## OsAl2 [I4/mmm], (103) surface
r2SCAN+rVV10 results
γ_surf: 2.62 J m-2